DFT results

PBEsol ΔSCF on HSE06 geometries run on Al2O3/Al0.25Ga0.75N(0001), O atom (bonded to 3 Al at 1.71 to 1.87 Å; 2.7 Å from the defect's centre; 5.2 Å into the amorphous Al2O3 from the interface at the Ga face (0001) of Al0.25Ga0.75N) at an O vacancy (charge +1; spin moment 1 μB; 3.2 Å into the amorphous Al2O3 from the interface at the N face (000-1) of Al0.25Ga0.75N) in a stack (remark: atoms' shifts narrowly missed their lab check; one small model of the interface; the glass has partly ordered) finished: initial-state part of the O 1s shift (relative to the same atom without the defect) = 0.79 eV, final-state (screening) part of the O 1s shift (relative to the same atom without the defect) = -0.15 eV
RPBE run on Mo [Im-3m], under a constant hydrostatic tension of 2 GPa, in tension along [111], other stresses relaxed, stress and strain counted from the hydrostatic state finished: true tensile stress (at 1% tensile strain) = 2.36 GPa, true tensile stress (at 2.5% tensile strain) = 5.66 GPa, true tensile stress (at 5% tensile strain) = 10.4 GPa, true tensile stress (at 7.5% tensile strain) = 14.4 GPa, true tensile stress (at 10% tensile strain) = 17.7 GPa, true tensile stress (at 12.5% tensile strain) = 20.1 GPa
r2SCAN meta-GGA run on amorphous In-Ga-Zn-O (In:Ga:Zn = 3:1:2), O atom (bonded to 1 In and 2 Ga at 1.84 to 2.12 Å), undefected host, quenched structure no. 6 (remark: such values missed their lab check; a learned potential made the glass) finished: quadrupole coupling C_Q of ¹⁷O = 5.17 MHz, field-gradient asymmetry η = 0.36
DD-r2SCAN run on monoclinic HfO2, Be_Hf defect, net magnetization 1 μB (q = -1), 0 μB (q = -2) (remark: it has rearranged away from the named sites; one charge is never the lowest (negative U); from an extrapolated curve; such values missed their lab check) finished: relaxation energy (charge -1, from the geometry of charge -2) = 1.24 eV, Huang Rhys factor (charge -1, from the geometry of charge -2) = 37
B2GP-PLYP-D3(BJ)//ωB97X-D3(BJ) run on gas-phase dissociative ionization e⁻ + FeCpH(CO)2 → FeH(CO)2⁺ + Cp + 2 e⁻ (remark: not checked against measurements; a ground state's spin is unsure; spin-contaminated; a structure keeps a stray imaginary mode) finished: thermochemical threshold energy at 0 K = 12.62 eV
r2SCAN with a full core hole run on low-density a-InGaZnO4 model with ρ = 5.24 g·cm⁻³, O atom (neighbours Zn at 1.84 Å (which has 3 O), Ga at 1.86 Å (4 O), Zn at 1.90 Å (4 O); 3.05 Å from the defect) at an O vacancy (charge +2; the missing O was bonded to 2 Ga and 1 Zn; nearest metals Zn at 2.8 Å, Ga at 3.0 Å, Ga at 3.1 Å, Ga at 3.1 Å and Zn at 3.1 Å), spectrum broadened by 1 eV, photon energies calibrated using the experimental ZnO peak (remark: such values missed their lab check; a learned potential made the glass; includes a lasting rearrangement of the glass) finished: onset of the O K-edge absorption (where the cross-section reaches 0.25 Mb) = 532.18 eV, centroid of the O K-edge absorption (over 528 to 548 eV) = 538.70 eV, peak energy of the O K-edge absorption (1st of 3 peaks) = 535.1 eV, peak energy of the O K-edge absorption (2nd of 3 peaks) = 539.6 eV, peak energy of the O K-edge absorption (3rd of 3 peaks) = 543.9 eV
PBE0-D3(BJ)//ωB97X-D3(BJ) run on the gas-phase dissociation Hf(MeCp)2Me(OMe) → Hf(MeCp)2(OMe) + CH3 (remark: not checked against measurements) finished: bond dissociation energy at 0 K = 2.69 eV
ωB97M-V//ωB97X-D3(BJ) run on the gas-phase dissociation OsO⁺ → Os + O⁺ (remark: not checked against measurements; a ground state's spin is unsure) finished: dissociation energy at 0 K = 9.57 eV
CCSD(T)//ωB97X-D3(BJ) run on the gas-phase dissociative electron attachment e⁻ + ZrOCl → ZrO + Cl⁻ (remark: not checked against measurements; some of this molecule's thresholds have a large triples correction; a ground state's spin is unsure) finished: thermochemical threshold energy at 0 K = 1.21 eV
transition-state theory on RPBE with r2SCAN+rVV10's prefactor run on isolated Ti adatom on TiN(111) with O adsorbed at full coverage on the would-be N sites of the next layer (remark: the same calculation in r2SCAN+rVV10 missed its lab check on barriers; an idealized termination) finished: rate per path of hopping in the easiest direction (25 °C) = 6e-09 s⁻¹, rate per path of hopping in the easiest direction (100 °C) = 0.00011 s⁻¹, rate per path of hopping in the easiest direction (250 °C) = 8.1 s⁻¹, rate per path of hopping in the easiest direction (400 °C) = 4100 s⁻¹
ωB97M-V//ωB97X-D3(BJ) run on reaction AlF3(CO)(g) + e⁻ → AlF3⁺(g) + CO(g) + 2e⁻ (remark: not checked against measurements; unsure, as CCSD(T) disagrees) finished: thermochemical threshold energy at 0 K = 14.73 eV
rev-vdW-DF2 run on the reaction Ru(EtCp)(dmpd)* → Ru(cyclo[C(CHCH3)CHCHCHCH])(dmpd)* + H* on Ru(0001) precovered with 5.0 H per nm², 1.59 nm² cell, dmpd: 2,4-dimethylpentadienyl (remark: this method missed its lab check on clean surfaces' barriers; the search may have missed a lower arrangement of the layer) finished: activation barrier from the adsorbed reactant = 0.31 eV, energy of the transition state less that on the clean surface, both relative to the gas = 0.06 eV